{"formula": "bare Pt(111)", "case": "ordered monolayer of the carboxylic acid C7H5F9O2 (R-COOH → RCOO* + ½ H2, R = 1H,1H,2H,2H-perfluorohexyl), 3 molecules per nm², 1 per cell", "xc": "optB88-vdW on rev-vdW-DF2 geometries", "remark": "not checked against measurements", "energy change per molecule on reaction of the gas with the uncoated surface (negative if energy is released) [eV]": -0.98}